We ran DFT (r2SCAN) on Sn at the Hf position neighboring Sn at the Hf position in monoclinic HfO2 [P2_1/c, monoclinic] (in the q = -2 charge state) (remark: such values missed their lab check) and found that its O 1s XPS binding energy shift from the pristine host (initial-state approximation, one atom 0.9 Å away from the defect center) is -0.38 eV, its O 1s XPS binding energy shift from the pristine host (initial-state approximation, one atom 2.2 Å away from the defect center) is -0.22 eV, its O 1s XPS binding energy shift from the pristine host (initial-state approximation, one atom 2.4 Å away from the defect center) is -0.14 eV, its O 1s XPS binding energy shift from the pristine host (initial-state approximation, one atom 2.7 Å away from the defect center) is -0.80 eV, its initial-state ΔEB(O 1s), defective minus perfect crystal, for a single atom 3.1 Å from the defect centre (lower signed value of 2 site types there) is -0.67 eV and its O 1s BE shift vs. defect-free bulk in the initial-state approximation (single atom 3.1 Å from the defect centre, higher-valued of 2 environments at this distance) is -0.21 eV.